Computed values

rhombohedral Sn₂PbSi (R3m) / SevenNet-0 (machine-learned potential) (remark: doubtful: it relaxed to a cell whose proportions differ from the given one's by over 8%) / volume: 33 Å³/atom
Sc4YAl2N7 (R3m), at 16 GPa / DFT (PBE) / volume: 10 Å³/atom